Manganese replacing lanthanum in hexagonal lanthanum(III) oxide (charge +1, spin 3/2, about Cs symmetry, nucleus: La with 7 O at 2.36 to 2.70 Å, 3.95 Å from the atom with the most spin, mean of 2 alike) was studied in r2SCAN on HSE06 geometries (remark: hardly checked against measurements for such a metal; this charge is never the stable one; the isotropic part lacks core polarization), where its isotropic HFCC for lanthanum-139 equals -0.51 MHz and its ¹³⁹La dipolar hyperfine term A_dip (A∥ = A_iso + 2A_dip) equals -0.38 MHz.